Simulation summary

compound & space group & system & theory & remark & result \\
\hline
UGeTe & I4/mmm & point defect Nb_U, 25% Nb doping & r²SCAN & - & density of states within about 0.4 eV of the Fermi level 0.662 states/eV per atom; spin polarisation near the Fermi level 58.20 %; net spin moment of the cell 6.708 μB; largest spin moment on one atom 2.311 μB \\
Ti2NbSn & Fm-3m & point defect Ti_Sn[0], supercell size: 32 atoms & WC & - & density of states within about 0.4 eV of the Fermi level 0.995 states/eV per atom \\
ScHfZr6 & Amm2 & - & r²SCAN & - & density of states within about 0.4 eV of the Fermi level 0.871 states/eV per atom \\
Hf3RhCoCuAl3 & P-6 & point defect Co_Al[0], supercell size: 27 atoms & PBEsol & - & density of states within about 0.4 eV of the Fermi level 0.561 states/eV per atom; spin polarisation near the Fermi level -3.69 %; net spin moment of the cell 0.404 μB; largest spin moment on one atom 0.471 μB \\
Ba2ZrRuO6 & Fm-3m & point defect Zr_Ba[0], supercell size: 30 atoms & r²SCAN & - & density of states within about 0.4 eV of the Fermi level 0.213 states/eV per atom; spin polarisation near the Fermi level -88.71 %; net spin moment of the cell 4 μB; largest spin moment on one atom 1.061 μB \\
Sc4BiSb2 & I-42d & - & HSE06 & - & density of states within about 0.4 eV of the Fermi level 0.842 states/eV per atom \\
Cr2Ti3NbN6 & P3m1 & point defect Bi_Nb, 1/4 substitution & r²SCAN+rVV10 & - & density of states within about 0.4 eV of the Fermi level 0.320 states/eV per atom; spin polarisation near the Fermi level -13.82 %; net spin moment of the cell 18.09 μB; largest spin moment on one atom 2.502 μB \\
Ag6InSb & P4/mmm & point defect V_Sb[0], supercell size: 32 atoms & rVV10 & - & density of states within about 0.4 eV of the Fermi level 0.284 states/eV per atom \\
Nb4Mo3Cr & P4/mmm & point defect Zr_Nb (8-fold site), 1/16 substitution & optB88-vdW & - & density of states within about 0.4 eV of the Fermi level 0.847 states/eV per atom \\
Rh4NiPdZn6 & I4/mmm & - & PBEsol & - & density of states within about 0.4 eV of the Fermi level 0.595 states/eV per atom; energy of mixing from Rh2PdZn3 and Rh2NiZn3 in the P4/mmm structure 10.20 meV/atom \\
Pt9CuIn2 & P4/mmm & point defect C_i[0], supercell size: 24 atoms & r²SCAN & - & density of states within about 0.4 eV of the Fermi level 0.678 states/eV per atom \\
GeSi12C & R3m & point defect P_Ge, 1/4 substitution & r²SCAN+SOC & - & density of states within about 0.4 eV of the Fermi level 0.109 states/eV per atom \\
Zn7Ga3 & P-1 & point defect Zn_Ga[0] (10-fold site), supercell size: 30 atoms & PBEsol & - & density of states within about 0.4 eV of the Fermi level 0.269 states/eV per atom \\
TiV3In2C2 & P3m1 & point defect In_Ti[0], supercell size: 32 atoms & LDA & - & density of states within about 0.4 eV of the Fermi level 0.639 states/eV per atom \\
LaAu2AgAl2 & P-3m1 & point defect V_Ag[0], supercell size: 24 atoms & PBEsol & doubtful: it relaxed to a cell whose proportions differ from the given one's by over 8% & density of states within about 0.4 eV of the Fermi level 0.532 states/eV per atom \\
MgPd5Bi & P4/mmm & point defect V_Mg[0], supercell size: 28 atoms & r²SCAN & - & density of states within about 0.4 eV of the Fermi level 0.582 states/eV per atom \\
Rh3Pt4Pd & C2/m & point defect Ru_Rh (next to 8 Pt and 4 Rh), 1/12 substitution & PBEsol & - & density of states within about 0.4 eV of the Fermi level 1.540 states/eV per atom \\
LaPdGa & P-6m2 & point defect Hg_Ga, 1/12 substitution & HSE06 & - & density of states within about 0.4 eV of the Fermi level 0.602 states/eV per atom \\
Sr4Cr3O10 & I4/mmm & - & optPBE-vdW & not the ground state & density of states within about 0.4 eV of the Fermi level 0.464 states/eV per atom; spin polarisation near the Fermi level 90.95 %; largest spin moment on one atom 1.861 μB \\
BaCu3S3 & R-3 & I substituting for S, 1 in 12 & HSE12 & doubtful: the average over energy may be far from the value at the Fermi level itself, and can even change the other way & density of states within about 0.4 eV of the Fermi level 0.331 states/eV per atom \\
Au5Ag2In6Sb2 & P1 & Sn substituting for In (site 4 of 6), 1 in 12 & PBEsol & - & density of states within about 0.4 eV of the Fermi level 0.322 states/eV per atom \\
fluorite-type PtSn2 & - & point defect Al_Sn, 1/16 substitution & LDA & - & density of states within about 0.4 eV of the Fermi level 0.336 states/eV per atom \\
La3Au8In3 & P-1 & point defect V_Au[0] (5-fold site), supercell size: 28 atoms & r²SCAN & - & density of states within about 0.4 eV of the Fermi level 0.519 states/eV per atom \\
V2MoCr & Fm-3m & point defect Nb_Mo, 1/8 substitution & OFR2 & - & density of states within about 0.4 eV of the Fermi level 1.082 states/eV per atom \\